## monoclinic hafnium(IV) oxide (space group #14), defect pair of a substitutional N impurity at the O site and the H interstitial (N(O)–H(i)), on the O site with 4 Hf neighbours at a mean 2.20 Å, net spin 1 μB at charge -1 and 0 μB at charge -2, in a metastable form at charge -1
HSE06 results
remark: one charge is never the lowest (negative U); the pair isn't bound at some charges; the host also self-traps holes; such barriers missed their lab check, and real ones can be far lower
Marcus activation energy for hole capture by the defect in charge state -2: 0.13 eV